r2SCAN+rVV10 run on gaseous tetrakis(dimethylamido)molybdenum (Mo(NMe2)4), Mo atom (bonded to 4 N), gas phase, single molecule finished: bond length Mo-N = 1.94 Å